Simulation summary

formula, symmetry, theory, remark, result
Hg4Zn4SeSTe6, P1, PBEsol, -, average distance between Se and its 4 nearest neighbours 2.627 Å
Cu4Cd2Ge2SeSTe6, Cm, HSE06, -, average distance between Se and its 4 nearest neighbours 2.494 Å; average distance between S and its 4 nearest neighbours 2.389 Å
Pt5Se2S2, "Pc, #7", r2SCAN, -, average distance between Se and its 4 nearest neighbours 2.485 Å; average distance between S and its 4 nearest neighbours 2.420 Å
TaAgSe2S, "Cmc21, #36", r2SCAN, -, average distance between Se and its 4 nearest neighbours 2.672 Å
Zn2HgSTeSe, "Cm, #8", PBEsol, -, average distance between Se and its 4 nearest neighbours 2.541 Å; average distance between Te and its 4 nearest neighbours 2.675 Å
CoCu2Ba2O2SeS, "Cmmm, #65", PBEsol, -, average distance between Se and its 4 nearest neighbours 2.466 Å
SnFeAg2Se2S2, "Pc, #7", PBEsol, not the ground state, average distance between Se and its 4 nearest neighbours 2.557 Å; average distance between S and its 4 nearest neighbours 2.426 Å
Zn3Cd3S2Te2Se2, "Pm, #6", r2SCAN, -, average distance between Se and its 4 nearest neighbours 2.587 Å; average distance between Te and its 4 nearest neighbours 2.712 Å
TaCu2LiSe2S2, "P2, #3", PBEsol, -, average distance between Se and its 4 nearest neighbours 2.495 Å; average distance between S and its 4 nearest neighbours 2.349 Å
Zn2HgMgSeS3, "Cm, #8", HSE06, -, average distance between Se and its 4 nearest neighbours 2.514 Å; average distance between S and its 4 nearest neighbours 2.443 Å
Cd2Hg6Se3STe4, "Pm, #6", r2SCAN, -, average distance between Se and its 4 nearest neighbours 2.710 Å; average distance between S and its 4 nearest neighbours 2.625 Å
MgHgZn2Se2S2, Cm, HSE06, -, average distance between Se and its 4 nearest neighbours 2.539 Å; average distance between S and its 4 nearest neighbours 2.445 Å
MgCdTeSe, Cc, HSE06, -, average distance between Se and its 4 nearest neighbours 2.633 Å; average distance between Te and its 4 nearest neighbours 2.808 Å
Cu4TeSeS2, P1, PBEsol, -, average distance between Se and its 4 nearest neighbours 2.383 Å
Zn2Cu4Ge2S4TeSe3, "P1, #1", HSE06, -, average distance between Se and its 4 nearest neighbours 2.447 Å